Simulation summary

Within MACE-MPA-0 (machine-learned potential), La₃Pd₂O₇ (I4/mmm) (remark: without LO-TO splitting) is found to have a top optical phonon of 617 cm-1.
Mg2Cd5STe6 (Cm) (-2% uniaxial strain along [010]) was studied in r2SCAN, where its lattice constant a equals 32.53 Å, its lattice constant b equals 4.462 Å, its lattice constant c equals 6.477 Å, its density equals 5.076 g/cm³, its mean distance to the nearest neighbour equals 2.720 Å and its shortest distance from Cd to its first shell of neighbours equals 2.579 Å.
AgFeIr₂ (Fm3̄m) was studied in PBEsol, where its volume equals 14.1 Å³/atom.
Within rev-vdW-DF2, WSn2S4Se2 (P-6m2) is found to have an energy of formation of -0.29 eV/atom.
Within WC, Ag₇Pb (Fm3̄m) is found to have an energy of formation of 0.07 eV/atom.
Al₂CuAgO₄ (P6̄m2) was studied in SevenNet-l3i5 (machine-learned potential), where its volume equals 10.8 Å³/atom.
Within LDA, MgHfRh₄Zn₂ (I4mm) is found to have a computed band gap of 0.00 eV.
Al₃Se₂S (P3m1) (at 3 gigapascals) was studied in rev-vdW-DF2, where its volume equals 22.2 Å³/atom.